In the lab, the interface of Si with Ge shows a conduction band offset of 0.23 eV (in size, 298 K, n-Ge on p-Si heterojunction, capacitance-voltage). We ran r²SCAN+rVV10 with HSE06 band edges on cubic Ge(110) deposited on cubic Si(110), coincidence cell 3 (remark: this method missed its lab check) and found that its conduction offset (film less substrate) is 0.42 eV. When tetragonal Pb₂ZrTiO₆(100) [perovskite (110)] deposited on orthorhombic Sr₂Ta₂O₇(010) is calculated with r²SCAN+rVV10 with HSE06 band edges (remark: this method missed its lab check), the conduction offset (film less substrate) is 0.51 eV. We ran r²SCAN+rVV10 with HSE06 band edges on orthorhombic Bi₂O₂S(021) deposited on trigonal La₂O₃(011̄1) (remark: this method missed its lab check) and found that its conduction offset (film less substrate) is -2.66 eV. When cubic Dy₂O₃(110) deposited on cubic PbS(100) is calculated with r²SCAN+rVV10 with HSE06 band edges (remark: 4f levels left out; this method missed its lab check), the conduction offset (film less substrate) is 2.47 eV. We ran r²SCAN+rVV10 with HSE06 band edges on cubic HfPdSn(100) deposited on tetragonal PbClF(001) (remark: this method missed its lab check) and found that its conduction offset (film less substrate) is -0.57 eV. When Pbca PdSe2(001) on I4/mmm BaO2(001) is calculated with r²SCAN+rVV10 with HSE06 band edges, the conduction offset (film less substrate) is -2.31 eV. We ran r²SCAN+rVV10 with HSE06 band edges on Fm-3m PbS(100) on Ia-3 Sc2O3(100) (remark: this method missed its lab check) and found that its conduction offset (film less substrate) is -2.48 eV. We ran r²SCAN+rVV10 with HSE06 band edges on 6H SiC(10-10) on Fm-3m PbS(100) (remark: this method missed its lab check) and found that its conduction offset (film less substrate) is 1.24 eV. When orthorhombic Bi₂GeO₅(110) deposited on orthorhombic CaZrO₃(100) is calculated with r²SCAN+rVV10 with HSE06 band edges (remark: this method missed its lab check), the conduction offset (film less substrate) is -1.48 eV. When hexagonal PbI₂(0001) [4H polytype] deposited on InSe(0001) (P6̄m2) is calculated with r²SCAN+rVV10 with HSE06 band edges (remark: this method missed its lab check), the conduction offset (film less substrate) is 0.09 eV. When orthorhombic Bi₂GeO₅(100) deposited on monoclinic HfSe₃(001) is calculated with r²SCAN+rVV10 with HSE06 band edges (remark: this method missed its lab check), the conduction offset (film less substrate) is 0.45 eV. We ran r²SCAN+rVV10 with HSE06 band edges on monoclinic HfS₃(001) deposited on monoclinic BiVO₄(010) (remark: this method missed its lab check) and found that its conduction offset (film less substrate) is 0.21 eV. We ran r²SCAN+rVV10 with HSE06 band edges on rock-salt NiO(100) deposited on cubic PbS(100) (remark: this method missed its lab check) and found that its conduction offset (film less substrate) is 3.37 eV. When cubic LaN(100) deposited on cubic PbSe(100) is calculated with r²SCAN+rVV10 with HSE06 band edges (remark: this method missed its lab check), the conduction offset (film less substrate) is -0.09 eV. We ran r²SCAN+rVV10 with HSE06 band edges on tetragonal Ga₂AsP(001) [zincblende (100)] deposited on tetragonal BiOCl(001) (remark: this method missed its lab check) and found that its conduction offset (film less substrate) is 1.82 eV. When rhombohedral Ge₄As₂Te₇(0001) deposited on rhombohedral BaTiF₆(112̄0) is calculated with r²SCAN+rVV10 with HSE06 band edges (remark: this method missed its lab check), the conduction offset (film less substrate) is -0.47 eV. When R-3m GeSb2Te4(0001) on R-3 ScCl3(0001) is calculated with r²SCAN+rVV10 with HSE06 band edges (remark: this method missed its lab check), the conduction offset (film less substrate) is -0.65 eV. When cubic CdSe(110) deposited on cubic PbSe(110) is calculated with r²SCAN+rVV10 with HSE06 band edges (remark: this method missed its lab check), the conduction offset (film less substrate) is 0.23 eV. When rhombohedral Ba₂BiSbO₆(101̄1) deposited on orthorhombic MgB₇(001) is calculated with r²SCAN+rVV10 with HSE06 band edges (remark: this method missed its lab check), the conduction offset (film less substrate) is -0.65 eV. When hexagonal InGaO₃(0001) deposited on cubic PoO₂(111) is calculated with r²SCAN+rVV10 with HSE06 band edges (remark: this method missed its lab check), the conduction offset (film less substrate) is 1.73 eV. When tetragonal BaTiO₃(110) deposited on rhombohedral Sb₂TeSe₂(0001) is calculated with r²SCAN+rVV10 with HSE06 band edges (remark: this method missed its lab check), the conduction offset (film less substrate) is 0.99 eV. We ran r²SCAN+rVV10 with HSE06 band edges on stannite Cu₂CdSnTe₄(101) deposited on orthorhombic CsPbBr₃(010) (remark: this method missed its lab check) and found that its conduction offset (film less substrate) is -0.04 eV. We ran r²SCAN+rVV10 with HSE06 band edges on Fm-3m PbS(110) on P21/c Pb2O3(10-1) (remark: this method missed its lab check) and found that its conduction offset (film less substrate) is 0.14 eV. We ran r²SCAN+rVV10 with HSE06 band edges on orthorhombic PbCl₂(100) deposited on rock-salt LiH(100) (remark: this method missed its lab check) and found that its conduction offset (film less substrate) is -3.26 eV.